Simulation summary

- AlIn2YO6 (R3), ε = +1.6% along [0001], all other strain components zero: HSE06@PBE calculated smallest direct gap 3.857 eV
- Ga4Na (I4/mmm), uniaxially strained by +0.5% along [001]: PET-OMat-S (machine-learned potential) lowest zone-center optical phonon frequency (negative if imaginary) 55.69 cm⁻¹